Computed values

Ta4N3 in I4/mmm, interstitial Si, vacancy-ordered rock-salt structure / optB86b-vdW on r2SCAN geometries (remark: not checked against measurements) / Si defect formation energy (reference: elemental bulk Si) 3.63 eV
W in Im-3m, Sb on W's site / optB86b-vdW on r2SCAN geometries (remark: not checked against measurements) / Sb defect formation energy (reference: elemental bulk Sb) 2.08 eV
extra Rh atom in H-free amorphous silicon oxycarbide with 9% C, charge state 0, ground-state site in each structural model, averaged over models / r2SCAN+rVV10 on r2SCAN geometries (remark: not checked against measurements; the glass is a bond-switching model) / solution energy with respect to elemental bulk Rh 2.69 eV / E_sol (ref. free Rh atom) -3.10 eV
V2N in P-31m, Au on N's site, the lowest of the inequivalent sites, rich limits set by the pure elements or spontaneous vacancies, ignoring other compounds / RPBE on r2SCAN geometries (remark: not checked against measurements) / defect formation energy of dissolved Au, V-rich chemical potentials, bulk Au reference 4.71 eV / defect formation energy of dissolved Au, N-rich chemical potentials, bulk Au reference 7.26 eV
IrSi in Pnma, V on Ir's site / DFT-r2SCAN (remark: not checked against measurements) / heat of solution of vanadium (references: bulk V and bulk Ir) 0.62 eV
zirconium nitride ZrN in Fm-3m, cubic, one S atom captured by the N monovacancy, S coordination: 6 Zr, incl. E_f(V_N) vs. elemental N, S source: S2 gas / DFT-r2SCAN (remark: not checked against measurements) / solution energy without ZPE correction 1.99 eV / ZPE-corrected solution energy 2.05 eV
zirconium carbide ZrC in Fm-3m, cubic, Sc incorporated on the Zr sublattice (Sc(Zr)) / optB86b-vdW on r2SCAN geometries (remark: not checked against measurements) / heat of solution of scandium (references: bulk Sc and bulk Zr) 0.93 eV
an extra Ni atom in amorphous SiO2 of ordinary density, built by bond switching, charge +2, Fermi level at mid-gap, mean over cells' lowest sites / HSE06 on r2SCAN geometries (remark: not checked against measurements; the glass is a bond-switching model) / E_sol (ref. free Ni atom) -0.66 eV